Simulation summary

Within r2SCAN, CaCu2Si2 in #139 is found to have a lowest plasma frequency ω_p along any direction of 5.58 eV, an intraband plasma frequency maximised over crystal directions of 6.66 eV, a root-mean-square Fermi speed ⟨v_F²⟩^(1/2) of 8.73 10⁵ m/s, a ρλ product of 12.3 10⁻¹⁶ Ω m², a (ρλ)_min (best transport axis) of 9.9 10⁻¹⁶ Ω m² and a resistivity × electron MFP, worst axis of 13.9 10⁻¹⁶ Ω m².
AgSeS in #31 was studied in r2SCAN, where its lowest plasma frequency ω_p along any direction equals 4.22 eV, its intraband plasma frequency maximised over crystal directions equals 4.91 eV, its root-mean-square Fermi speed ⟨v_F²⟩^(1/2) equals 6.32 10⁵ m/s, its ρλ product equals 15.3 10⁻¹⁶ Ω m², its (ρλ)_min (best transport axis) equals 13.3 10⁻¹⁶ Ω m² and its resistivity × electron MFP, worst axis equals 17.3 10⁻¹⁶ Ω m².
LiPt2Ga in #225 was studied in PBE, where its lowest plasma frequency ω_p along any direction equals 6.48 eV, its intraband plasma frequency maximised over crystal directions equals 6.48 eV, its root-mean-square Fermi speed ⟨v_F²⟩^(1/2) equals 6.17 10⁵ m/s, its ρλ product equals 9.1 10⁻¹⁶ Ω m², its (ρλ)_min (best transport axis) equals 9.1 10⁻¹⁶ Ω m² and its resistivity × electron MFP, worst axis equals 9.1 10⁻¹⁶ Ω m².
CaNi2As2 in I4/mmm was studied in PBE, where its lowest plasma frequency ω_p along any direction equals 4.15 eV, its intraband plasma frequency maximised over crystal directions equals 5.67 eV, its root-mean-square Fermi speed ⟨v_F²⟩^(1/2) equals 5.41 10⁵ m/s, its ρλ product equals 12.4 10⁻¹⁶ Ω m², its (ρλ)_min (best transport axis) equals 9.4 10⁻¹⁶ Ω m² and its resistivity × electron MFP, worst axis equals 14.6 10⁻¹⁶ Ω m².
Within r2SCAN, LaCu2Si2 in #139 is found to have a lowest plasma frequency ω_p along any direction of 4.94 eV, an intraband plasma frequency maximised over crystal directions of 5.04 eV, a root-mean-square Fermi speed ⟨v_F²⟩^(1/2) of 7.56 10⁵ m/s, a ρλ product of 15.4 10⁻¹⁶ Ω m², a (ρλ)_min (best transport axis) of 13.8 10⁻¹⁶ Ω m² and a resistivity × electron MFP, worst axis of 16.4 10⁻¹⁶ Ω m².
Sr4AlGe3 in #25 was studied in r2SCAN, where its lowest plasma frequency ω_p along any direction equals 0.47 eV, its intraband plasma frequency maximised over crystal directions equals 2.94 eV, its root-mean-square Fermi speed ⟨v_F²⟩^(1/2) equals 4.55 10⁵ m/s, its ρλ product equals 50.6 10⁻¹⁶ Ω m², its (ρλ)_min (best transport axis) equals 27.2 10⁻¹⁶ Ω m² and its resistivity × electron MFP, worst axis equals 713.1 10⁻¹⁶ Ω m².
Within r2SCAN, CaPdCd in Pnma is found to have a lowest plasma frequency ω_p along any direction of 4.52 eV, an intraband plasma frequency maximised over crystal directions of 4.90 eV, a root-mean-square Fermi speed ⟨v_F²⟩^(1/2) of 6.80 10⁵ m/s, a ρλ product of 16.0 10⁻¹⁶ Ω m², a (ρλ)_min (best transport axis) of 15.1 10⁻¹⁶ Ω m² and a resistivity × electron MFP, worst axis of 17.3 10⁻¹⁶ Ω m².
Within r2SCAN+rVV10, ZrTeI in #59 is found to have a lowest plasma frequency ω_p along any direction of 0.68 eV, an intraband plasma frequency maximised over crystal directions of 4.97 eV, a root-mean-square Fermi speed ⟨v_F²⟩^(1/2) of 5.48 10⁵ m/s, a ρλ product of 25.0 10⁻¹⁶ Ω m², a (ρλ)_min (best transport axis) of 12.0 10⁻¹⁶ Ω m² and a resistivity × electron MFP, worst axis of 435.5 10⁻¹⁶ Ω m².
Within PBEsol, LaPdH4 in #63 is found to have a lowest plasma frequency ω_p along any direction of 2.58 eV, an intraband plasma frequency maximised over crystal directions of 4.42 eV, a root-mean-square Fermi speed ⟨v_F²⟩^(1/2) of 5.97 10⁵ m/s, a ρλ product of 22.9 10⁻¹⁶ Ω m², a (ρλ)_min (best transport axis) of 16.7 10⁻¹⁶ Ω m² and a resistivity × electron MFP, worst axis of 40.0 10⁻¹⁶ Ω m².
Within r2SCAN, CaOs2Si2 in #139 is found to have a lowest plasma frequency ω_p along any direction of 1.89 eV, an intraband plasma frequency maximised over crystal directions of 4.08 eV, a root-mean-square Fermi speed ⟨v_F²⟩^(1/2) of 4.33 10⁵ m/s, a ρλ product of 18.1 10⁻¹⁶ Ω m², a (ρλ)_min (best transport axis) of 13.5 10⁻¹⁶ Ω m² and a resistivity × electron MFP, worst axis of 57.3 10⁻¹⁶ Ω m².
VRe2B4 in #71 was studied in PBE, where its lowest plasma frequency ω_p along any direction equals 3.99 eV, its intraband plasma frequency maximised over crystal directions equals 6.79 eV, its root-mean-square Fermi speed ⟨v_F²⟩^(1/2) equals 5.46 10⁵ m/s, its ρλ product equals 8.4 10⁻¹⁶ Ω m², its (ρλ)_min (best transport axis) equals 6.3 10⁻¹⁶ Ω m² and its resistivity × electron MFP, worst axis equals 15.2 10⁻¹⁶ Ω m².
Hf3H2S2 in #166 was studied in PBEsol, where its lowest plasma frequency ω_p along any direction equals 3.28 eV, its intraband plasma frequency maximised over crystal directions equals 3.52 eV, its root-mean-square Fermi speed ⟨v_F²⟩^(1/2) equals 4.19 10⁵ m/s, its ρλ product equals 19.9 10⁻¹⁶ Ω m², its (ρλ)_min (best transport axis) equals 19.0 10⁻¹⁶ Ω m² and its resistivity × electron MFP, worst axis equals 21.9 10⁻¹⁶ Ω m².
Hg4TaCl6 in #63 was studied in r2SCAN+rVV10, where its lowest plasma frequency ω_p along any direction equals 0.24 eV, its intraband plasma frequency maximised over crystal directions equals 6.46 eV, its root-mean-square Fermi speed ⟨v_F²⟩^(1/2) equals 15.13 10⁵ m/s, its ρλ product equals 48.3 10⁻¹⁶ Ω m², its (ρλ)_min (best transport axis) equals 18.0 10⁻¹⁶ Ω m² and its majority-minus-minority spin polarisation of the current equals 0.0 %.
Within PBEsol, La2URu3 in #194 is found to have a lowest plasma frequency ω_p along any direction of 1.68 eV, an intraband plasma frequency maximised over crystal directions of 2.26 eV, a root-mean-square Fermi speed ⟨v_F²⟩^(1/2) of 2.45 10⁵ m/s, a ρλ product of 36.6 10⁻¹⁶ Ω m², a (ρλ)_min (best transport axis) of 25.7 10⁻¹⁶ Ω m² and a resistivity × electron MFP, worst axis of 46.3 10⁻¹⁶ Ω m².
Zr4P3Te2 in R-3m was studied in PBEsol, where its lowest plasma frequency ω_p along any direction equals 1.14 eV, its intraband plasma frequency maximised over crystal directions equals 4.00 eV, its root-mean-square Fermi speed ⟨v_F²⟩^(1/2) equals 4.80 10⁵ m/s, its ρλ product equals 23.4 10⁻¹⁶ Ω m², its (ρλ)_min (best transport axis) equals 16.6 10⁻¹⁶ Ω m² and its resistivity × electron MFP, worst axis equals 134.6 10⁻¹⁶ Ω m².
ZrMoP in #189 was studied in PBE, where its lowest plasma frequency ω_p along any direction equals 1.77 eV, its intraband plasma frequency maximised over crystal directions equals 2.82 eV, its root-mean-square Fermi speed ⟨v_F²⟩^(1/2) equals 2.63 10⁵ m/s, its ρλ product equals 29.7 10⁻¹⁶ Ω m², its (ρλ)_min (best transport axis) equals 18.7 10⁻¹⁶ Ω m² and its resistivity × electron MFP, worst axis equals 42.3 10⁻¹⁶ Ω m².
Zr4RhPd in #97 was studied in r2SCAN, where its lowest plasma frequency ω_p along any direction equals 3.09 eV, its intraband plasma frequency maximised over crystal directions equals 3.25 eV, its root-mean-square Fermi speed ⟨v_F²⟩^(1/2) equals 2.61 10⁵ m/s, its ρλ product equals 14.1 10⁻¹⁶ Ω m², its (ρλ)_min (best transport axis) equals 14.0 10⁻¹⁶ Ω m² and its resistivity × electron MFP, worst axis equals 14.3 10⁻¹⁶ Ω m².
Within PBEsol, ScMoC2 in #194 is found to have a lowest plasma frequency ω_p along any direction of 2.94 eV, an intraband plasma frequency maximised over crystal directions of 4.91 eV, a root-mean-square Fermi speed ⟨v_F²⟩^(1/2) of 3.31 10⁵ m/s, a ρλ product of 9.3 10⁻¹⁶ Ω m², a (ρλ)_min (best transport axis) of 7.2 10⁻¹⁶ Ω m² and a resistivity × electron MFP, worst axis of 22.5 10⁻¹⁶ Ω m².
NaPdP in #198 was studied in r2SCAN, where its lowest plasma frequency ω_p along any direction equals 2.74 eV, its intraband plasma frequency maximised over crystal directions equals 2.74 eV, its root-mean-square Fermi speed ⟨v_F²⟩^(1/2) equals 5.30 10⁵ m/s, its ρλ product equals 34.9 10⁻¹⁶ Ω m², its (ρλ)_min (best transport axis) equals 34.9 10⁻¹⁶ Ω m² and its resistivity × electron MFP, worst axis equals 34.9 10⁻¹⁶ Ω m².
Within r2SCAN, BaLaCd2Ge2 in P-3m1 is found to have a lowest plasma frequency ω_p along any direction of 0.86 eV, an intraband plasma frequency maximised over crystal directions of 2.68 eV, a root-mean-square Fermi speed ⟨v_F²⟩^(1/2) of 3.14 10⁵ m/s, a ρλ product of 33.2 10⁻¹⁶ Ω m², a (ρλ)_min (best transport axis) of 23.8 10⁻¹⁶ Ω m² and a resistivity × electron MFP, worst axis of 159.6 10⁻¹⁶ Ω m².
Within r2SCAN, LaAgSn2 in #123 is found to have a lowest plasma frequency ω_p along any direction of 4.92 eV, an intraband plasma frequency maximised over crystal directions of 5.25 eV, a root-mean-square Fermi speed ⟨v_F²⟩^(1/2) of 7.70 10⁵ m/s, a ρλ product of 15.7 10⁻¹⁶ Ω m², a (ρλ)_min (best transport axis) of 14.3 10⁻¹⁶ Ω m² and a resistivity × electron MFP, worst axis of 16.5 10⁻¹⁶ Ω m².
Within r2SCAN+rVV10, YAgSb2 in #129 is found to have a lowest plasma frequency ω_p along any direction of 2.07 eV, an intraband plasma frequency maximised over crystal directions of 5.41 eV, a root-mean-square Fermi speed ⟨v_F²⟩^(1/2) of 8.26 10⁵ m/s, a ρλ product of 22.8 10⁻¹⁶ Ω m², a (ρλ)_min (best transport axis) of 17.2 10⁻¹⁶ Ω m² and a resistivity × electron MFP, worst axis of 67.5 10⁻¹⁶ Ω m².
LiScCu2Al4 in #139 was studied in r2SCAN, where its lowest plasma frequency ω_p along any direction equals 4.12 eV, its intraband plasma frequency maximised over crystal directions equals 5.65 eV, its root-mean-square Fermi speed ⟨v_F²⟩^(1/2) equals 7.29 10⁵ m/s, its ρλ product equals 14.4 10⁻¹⁶ Ω m², its (ρλ)_min (best transport axis) equals 12.6 10⁻¹⁶ Ω m² and its resistivity × electron MFP, worst axis equals 20.0 10⁻¹⁶ Ω m².
Within PBE, ZrNi4Be8 in #139 is found to have a lowest plasma frequency ω_p along any direction of 4.47 eV, an intraband plasma frequency maximised over crystal directions of 5.30 eV, a root-mean-square Fermi speed ⟨v_F²⟩^(1/2) of 3.77 10⁵ m/s, a ρλ product of 9.1 10⁻¹⁶ Ω m², a (ρλ)_min (best transport axis) of 7.7 10⁻¹⁶ Ω m² and a resistivity × electron MFP, worst axis of 10.0 10⁻¹⁶ Ω m².
BaPaP2 in #166 was studied in PBEsol, where its lowest plasma frequency ω_p along any direction equals 2.12 eV, its intraband plasma frequency maximised over crystal directions equals 3.15 eV, its root-mean-square Fermi speed ⟨v_F²⟩^(1/2) equals 2.50 10⁵ m/s, its ρλ product equals 21.4 10⁻¹⁶ Ω m², its (ρλ)_min (best transport axis) equals 13.9 10⁻¹⁶ Ω m² and its resistivity × electron MFP, worst axis equals 29.3 10⁻¹⁶ Ω m².
Within PBE, Zr4ReGa3 in #140 is found to have a lowest plasma frequency ω_p along any direction of 2.20 eV, an intraband plasma frequency maximised over crystal directions of 2.56 eV, a root-mean-square Fermi speed ⟨v_F²⟩^(1/2) of 2.00 10⁵ m/s, a ρλ product of 19.6 10⁻¹⁶ Ω m², a (ρλ)_min (best transport axis) of 17.2 10⁻¹⁶ Ω m² and a resistivity × electron MFP, worst axis of 21.0 10⁻¹⁶ Ω m².
YCd2In in #225 was studied in r2SCAN, where its lowest plasma frequency ω_p along any direction equals 3.93 eV, its intraband plasma frequency maximised over crystal directions equals 3.93 eV, its root-mean-square Fermi speed ⟨v_F²⟩^(1/2) equals 7.55 10⁵ m/s, its ρλ product equals 25.7 10⁻¹⁶ Ω m², its (ρλ)_min (best transport axis) equals 25.7 10⁻¹⁶ Ω m² and its resistivity × electron MFP, worst axis equals 25.7 10⁻¹⁶ Ω m².
Within r2SCAN, NbPS in #71 is found to have a lowest plasma frequency ω_p along any direction of 1.70 eV, an intraband plasma frequency maximised over crystal directions of 3.13 eV, a root-mean-square Fermi speed ⟨v_F²⟩^(1/2) of 3.20 10⁵ m/s, a ρλ product of 23.3 10⁻¹⁶ Ω m², a (ρλ)_min (best transport axis) of 18.2 10⁻¹⁶ Ω m² and a resistivity × electron MFP, worst axis of 49.1 10⁻¹⁶ Ω m².
Within PBEsol, NaLi2PtH3 in #123 is found to have a lowest plasma frequency ω_p along any direction of 0.34 eV, an intraband plasma frequency maximised over crystal directions of 4.15 eV, a root-mean-square Fermi speed ⟨v_F²⟩^(1/2) of 7.86 10⁵ m/s, a ρλ product of 35.8 10⁻¹⁶ Ω m², a (ρλ)_min (best transport axis) of 24.0 10⁻¹⁶ Ω m² and a majority-minus-minority spin polarisation of the current of 0.0 %.
PdBe4Zn in #186 was studied in r2SCAN, where its lowest plasma frequency ω_p along any direction equals 1.86 eV, its intraband plasma frequency maximised over crystal directions equals 2.19 eV, its root-mean-square Fermi speed ⟨v_F²⟩^(1/2) equals 3.00 10⁵ m/s, its ρλ product equals 50.3 10⁻¹⁶ Ω m², its (ρλ)_min (best transport axis) equals 42.0 10⁻¹⁶ Ω m² and its resistivity × electron MFP, worst axis equals 55.8 10⁻¹⁶ Ω m².
BaPd2Bi2 in #129 was studied in PBEsol, where its lowest plasma frequency ω_p along any direction equals 1.87 eV, its intraband plasma frequency maximised over crystal directions equals 4.64 eV, its root-mean-square Fermi speed ⟨v_F²⟩^(1/2) equals 5.04 10⁵ m/s, its ρλ product equals 17.9 10⁻¹⁶ Ω m², its (ρλ)_min (best transport axis) equals 13.2 10⁻¹⁶ Ω m² and its resistivity × electron MFP, worst axis equals 62.5 10⁻¹⁶ Ω m².
Within r2SCAN+rVV10, Na2Hg3PbBi4 in #123 is found to have a lowest plasma frequency ω_p along any direction of 2.27 eV, an intraband plasma frequency maximised over crystal directions of 6.97 eV, a root-mean-square Fermi speed ⟨v_F²⟩^(1/2) of 9.99 10⁵ m/s, a ρλ product of 15.7 10⁻¹⁶ Ω m², a (ρλ)_min (best transport axis) of 11.4 10⁻¹⁶ Ω m² and a resistivity × electron MFP, worst axis of 67.3 10⁻¹⁶ Ω m².